Calculated properties

pristine monoclinic ZrO2(-111), surface Zr atom (bonded to 6 O, and to F of the adsorbate; 1.1 Å below the adsorbate-free surface's top heavy atom) beside intact adsorbed CHF3, coverage 0.75 per nm² by PBEsol ΔSCF on r²SCAN+rVV10 geometries (remark: its lab check passed, but had no case like this; its calibration, in a metal, may not carry over; less sure for a transition metal in a compound) → Zr 3d5/2 binding energy (referenced to the vacuum level of the adsorbate-free surface, calibrated to one measured line) 186.62 eV